Compound & Symmetry & Theory & Result \\
\hline
Pd2Zn3In & P6/mmm & r2SCAN & interband part of Im ε(ω) at a photon energy of 0.5 eV 71; interband part of Im ε(ω) at a photon energy of 0.75 eV 27; interband part of Im ε(ω) at a photon energy of 1 eV 14; interband part of Im ε(ω) at a photon energy of 1.25 eV 9.4; interband part of Im ε(ω) at a photon energy of 1.5 eV 8.5; interband part of Im ε(ω) at a photon energy of 2 eV 9.4 \\
TiSe & P21/m & r2SCAN+rVV10 & interband part of Im ε(ω) at a photon energy of 3 eV 7.4; interband part of Im ε(ω) at a photon energy of 5 eV 9.7 \\